HSE06 gives substitutional Ta on the Ga site in GaN (charge +1, spin 1/2, about Cs symmetry, nucleus: Ga with 4 N at 1.92 to 1.96 Å, 3.27 Å from the atom with the most spin, mean of 2 alike) (remark: the isotropic part lacks core polarization) an isotropic ⁶⁹Ga hyperfine coupling a of 132 MHz and an axial ⁶⁹Ga hyperfine coupling b (A∥ = a + 2b) of 5.24 MHz.